First-principles data

Within r2SCAN, a lead atom occupying an arsenic lattice site in As3Y5 [#162] (1 out of 18) is found to have a lattice constant a of 8.533 Å, a lattice constant c of 6.152 Å, a mean distance from the doped site to its 11 nearest neighbours of 3.240 Å and a change in volume per atom of 1.261 %. Within AK13, O10Pb4STe [#8] is found to have a theoretical band gap of 2.4 eV. The (110) surface of Al2InTi3 [#123] (film thickness 4.0 Å) was studied in PBEsol, where its density of states within about 0.2 eV of the Fermi level equals 2.168 states/eV per atom. Within r2SCAN, AgAu3Bi4Sr4 [#215] is found to have a density of 8.588 g/cm³, a mean distance to the nearest neighbour of 3.082 Å, a lattice constant a of 7.143 Å, a mean distance from Au to its 8 nearest neighbours of 3.089 Å and a mean distance from Ag to its 8 nearest neighbours of 3.104 Å. Within LDA, BaGa3InMg [#156] is found to have a density of states within about 0.4 eV of the Fermi level of 0.482 states/eV per atom. Within r2SCAN, an antimony atom occupying a molybdenum lattice site in BaMoO3 [#194] (1 out of 8) (remark: doubtful: two programs disagree under PBEsol) is found to have a substitution energy of 3.5 eV. Ba substituting for Cs in CsCeCdSe3 [Cmcm] (1 in 6) was studied in SevenNet-0 (machine-learned potential), where its substitution energy equals -0.8 eV. Within r2SCAN, the (010) surface of Tl2HfSe3 [P21/m] (5.9 Å film) is found to have a surface energy of 0.4 J/m². ordered Hf1.5Zr0.5Ni2Au [#38] was studied in PET-OMat-S (machine-learned potential), where its bulk modulus equals 160 GPa. Within BEEF-vdW, a manganese atom occupying a cobalt lattice site in C2CoLa [#9] (1 out of 8) is found to have a theoretical gap between filled and empty levels of 0.000 eV. The (11-20) surface of AsSr [#187] (film thickness 9.6 Å) was studied in PBEsol (remark: doubtful), where its density of states within about 0.2 eV of the Fermi level equals 0.341 states/eV per atom. The (10-10) surface of Pt3Sn [#194] (film thickness 9.8 Å) was studied in LDA (VWN) (remark: doubtful: it includes the strain energy of another functional's geometry), where its surface energy equals 1.5 J/m². Within SCAN+rVV10, a sulfur atom occupying a carbon lattice site (site 1 of 3) in 6H-silicon carbide [#186] (1 out of 24) is found to have a theoretical gap between filled and empty levels of 0.394 eV. Within PBEsol, Hg2MgTe3 [#9] is found to have an elastic Debye temperature of 145.1 K. Within r2SCAN, a neutral gallium vacancy (site 3 of 3) in ordered Ga0.375Al0.625P [#160] (periodic cell with 48 atoms) is found to have a mean outward shift of the defect site's first shell of neighbours of -0.076 Å and a largest shift of a host atom of 0.122 Å. Within r2SCAN, a neutral phosphorus vacancy (site 6 of 6) in MoP3TaW [#25] (periodic cell with 48 atoms) is found to have a density of states within about 0.4 eV of the Fermi level of 0.416 states/eV per atom. A lanthanum atom occupying a niobium lattice site in potassium niobate [#6] (1 out of 6) was studied in r2SCAN, where its substitution energy equals 4.3 eV. The (001) surface of Mg4ScSe5 [#139] (film thickness 13.7 Å) was studied in r2SCAN, where its work function equals 2.6 eV. A silver atom occupying a calcium lattice site in CaO4Ti2 [#63] (1 out of 6) was studied in r2SCAN, where its density of states within about 0.4 eV of the Fermi level equals 0.400 states/eV per atom. ordered Pb2CdTe2.5Se0.5 [#12] was studied in PBEsol, where its bulk modulus equals 48 GPa. Within rVV10, ordered In0.5Ga0.5Se0.5Te0.5 [#156] (remark: doubtful: it relaxed to a cell whose proportions differ from the given one's by over 8%) is found to have an elastic constant C13 of 18.08 GPa, an elastic constant C33 of 33.29 GPa, an elastic constant C44 of 12.72 GPa and a Poisson's ratio (Hill average) of 0.281. Within r2SCAN, Te substituting for Se in PtBi2Se [R-3m] (1 in 7) (remark: doubtful) is found to have a lattice constant c of 21.48 Å. Within HSEsol+SOC, a neutral aluminum vacancy (site 1 of 5) in Al7Ba2Mg [#115] (periodic cell with 30 atoms) is found to have a density of states within about 0.4 eV of the Fermi level of 0.332 states/eV per atom. A platinum atom occupying a gold lattice site (5-fold site) in Au3Ga4IrLa2 [#21] (1 out of 9) was studied in r2SCAN, where its substitution energy equals -0.9 eV.